Calculated properties

Formula; Space group; Method; Remark; Result
Y2Pd5Si2; P4/mmm; r²SCAN; metallic, and in good metals electrons carry most of the heat; "K/μ 2.42; longitudinal sound velocity 5.12 km/s; transverse elastic wave velocity vt 2.64 km/s; vm 2.96 km/s; Debye temperature TD 342 K; minimum lattice thermal conductivity 0.87 W/(m K)"
Ba₅Bi₂O₁₁; C2; r²SCAN; -; "average Bader charge of Ba 1.60 e; average Bader charge of Bi 2.49 e; average Bader charge of O -1.18 e"
LaK₅O₄; Immm; r²SCAN; -; r2SCAN band gap without spin-orbit coupling 2.04 eV
Ag₂Pd₅; R3̄m; r²SCAN; -; net spin moment 0.00 μ_B/atom
Rb2Hg2Bi; Immm; r²SCAN+rVV10; -; "dNN(Hg–Hg) 3.12 Å; nearest-neighbour Hg–Bi distance 3.18 Å; nearest-neighbour Rb–Hg distance 3.59 Å"
In₅AgMg₄; P4/mmm; r²SCAN; -; "lightness in the CIE L*a*b* color space 93; color coordinate a* -1; colour coordinate b* 1; C* value in CIELAB color space 2"
Li2MgIn; Fm-3m; r²SCAN; -; formation energy from the elements -0.27 eV per atom
Zn₃Au₄MgCa₂; P4̄m2; r²SCAN; -; "real part ε1 of the complex permittivity for 633 nm light -15; ε″(633 nm) 9.1"